r2SCAN meta-GGA gives B2 Li2 S7 [C2/c, no. 15] a CBM effective mass of 0.87 m_e.
r2SCAN meta-GGA predicts that 121Sb Mössbauer spectroscopy of hafnium titanium nickel antimonide (HfTi$_{2}$Ni$_{4}$Sb$_{4}$) [I-42m, no. 121] has an average isomer shift relative to InSb of 2.29 mm/s.
r2SCAN meta-GGA predicts that CaCuZn intermetallic [Pnma, no. 62] has an Im ε$_{inter}$ at ħω = 0.5 eV of 68, an Im ε$_{inter}$ at ħω = 0.75 eV of 47, an Im ε$_{inter}$ at ħω = 1 eV of 31, an Im ε$_{inter}$ at ħω = 1.25 eV of 21, an Im ε$_{inter}$ at ħω = 1.5 eV of 20 and an Im ε$_{inter}$ at ħω = 2 eV of 16.
r2SCAN meta-GGA gives copper tungsten oxide (Cu$_{2}$WO$_{4}$) [P-1, no. 2] an occupation n_3d per Cu atom of 9.6, a DOS-weighted average of E − E$_{VBM}$ over occupied Cu 3d states of -1.56 eV, an occupation n_5d per W atom of 3.2, a DOS-weighted average of E − E$_{VBM}$ over occupied W 5d states of -6.35 eV, an occupation n_2p per O atom of 4.9 and a DOS-weighted average of E − E$_{VBM}$ over occupied O 2p states of -5.28 eV.
r2SCAN meta-GGA gives Ca2Au4InSi3 [P-4m2] a second-order elastic constant C$_{11}$ of 137 GPa, a second-order elastic constant C$_{12}$ of 55.5 GPa, a second-order elastic constant C$_{13}$ of 80.2 GPa, a second-order elastic constant C$_{33}$ of 150 GPa, a second-order elastic constant C$_{44}$ of 24.6 GPa and a second-order elastic constant C$_{66}$ of 29.4 GPa.
r2SCAN meta-GGA predicts that stannic pyrophosphate [P2$_{1}$/c, no. 14] has a minimum P–O interatomic distance of 1.51 Å and a minimum Sn–O interatomic distance of 2.02 Å.
HSE06 hybrid DFT predicts that cesium copper scandium fluoride (CsCuScF$_{6}$) [Imma, no. 74] has a computed electronic band gap of 4.59 eV.
r2SCAN+U predicts that cobalt indium gallium oxide (CoInGa$_{2}$O$_{6}$) [C2/c, no. 15] has a ΔH$_{f}$ of -1.80 eV/atom.